First-principles data

low-cristobalite SiO2(101) with 4.9 OCH3 per square nanometre, etch step (*O)3Si(OCH3) + HF(g) → (*O)3SiF + CH3OH(g) (HF replacing OCH3), 1.63 nm² surface cell by transition-state theory on RPBE//r2SCAN+rVV10 (remark: r2SCAN+rVV10 missed its lab check on barriers) => common logarithm of the rate in s⁻¹ per empty site for crossing the barrier from the gas at 1 Torr and 25 °C -18.0, common logarithm of the rate in s⁻¹ per empty site for crossing the barrier from the gas at 1 Torr and 250 °C -9.4, common logarithm of the rate in s⁻¹ per empty site for crossing the barrier from the gas at 1 Torr and 600 °C -4.8